rock salt MnN (space group Fm$\bar{3}$m), (100)-oriented surface by r2SCAN meta-GGA → surface energy σ 0.98 J/m²
Sb$_{4}$Te$_{3}$ (space group R$\bar{3}$m) by r²SCAN+D4 → crystallographic density D$_{x}$ 6.61 g/cm3, formation energy ΔE$_{cp}$ relative to the most competing phases 121 meV/atom, Fermi-level density of states 0.112 per eV per atom
TbGeH2 (space group No. 63) by r2SCAN meta-GGA (remark: 4f levels left out) → calculated bandgap energy 0.00 eV
zinc-blende AlP (space group F-43m), carriers: holes by a model fitted to full electron-phonon transport (PBEsol, on bands fitted to HSE06's, with spin-orbit coupling) → peak directionally averaged thermoelectric power factor for holes, predicted by a model fit to full matrix elements 27 μW/(cm K²)
wolframite-type MgMoO$_{4}$, (111)-oriented surface by r2SCAN meta-GGA → surface energy σ 0.76 J/m²
Al2S3 (space group Pnma) by r2SCAN meta-GGA → bulk elastic modulus 48 GPa
RaSiO3 (space group C2/c) by r2SCAN meta-GGA → shear modulus G 30 GPa, tensile modulus 77 GPa
Mg$_{3}$Ti$_{4}$N$_{7}$ (space group C2/m) by phonons alone in PBEsol, at 300 K → electronic mean free path ℓ at T = 300 K 6.0 nm
MgZn$_{2}$As$_{2}$ (space group P$\bar{3}$m1), temperature: 600, bands: hse06, carriers: electrons, doping: 19 by AMSET without the carriers' screening of phonons (r²SCAN's bands fitted to HSE06's, with spin-orbit coupling) → thermoelectric power from AMSET for 10¹⁹ electrons/cm³ at 600 K -318 uV/K, maximum n-type power factor at 600 K (AMSET) 30.8 μW/(cm K²), maximum n-type power factor along the best axis at 600 K (AMSET) 31.6 μW/(cm K²), thermoelectric power factor (PF) anisotropy ratio, best/worst axis, with electron doping optimised for the best axis (AMSET, T = 600 K) 1.1, maximum n-type thermoelectric figure of merit at 600 K for an assumed κ$_{L}$ 1.01
Ag$_{5}$Zn$_{3}$Al$_{3}$ (space group R3m) by r2SCAN meta-GGA → magnetization M 0.00 Bohr magnetons per atom
ZnGa$_{4}$P$_{4}$S (space group R3m), temperature: 300 by r²SCAN+rVV10 → largest eigenvalue of κ$_{lat}$ (r2SCAN, phonon BTE, T = 300 K) 42.89 W/(m K), average lattice thermal conductivity κ$_{L}$ at 300 K without isotope scattering (Boltzmann transport equation, r2SCAN) 42.58 W/(m K), 4-phonon to total scattering rate ratio for heat-carrying modes (phonon BTE, r2SCAN, 300 K) 12.5 %, phonon mean free path at which the normalized cumulative κ$_{L}$ reaches 0.5 (BTE with r2SCAN, T = 300 K) 566.9 nm, r2SCAN-BTE κ$_{l}$ ∥ a at 300 K 42.89 W/(m K), lattice thermal conductivity along the b axis at 300 K (BTE, r2SCAN) 42.89 W/(m K)
Ge$_{2}$Te$_{3}$ (space group P$\bar{3}$1m) by rev-vdW-DF2 → ΔH$_{f}$ -0.03 eV/atom